DFT results

Hg$_2$AsI$_2$ (P$\bar{1}$), in the unit cell of Hg$_2$SbI$_2$; rVV10 (remark: without LO-TO splitting); highest Γ-point phonon frequency: 221 1/cm
SrAu2Zn (R-3m); GGA-PBEsol; DOS within ~0.2 eV of E$_F$: 0.380 states/eV per atom; ⟨v$_F$⟩: 8.272 10⁵ m/s; Hill-averaged shear modulus G$_H$: 25.38 GPa; aggregate Young's modulus Y (VRH): 66.76 GPa; elastic stiffness coefficient c$_{11}$: 119.5 GPa; elastic stiffness coefficient c$_{12}$: 58.93 GPa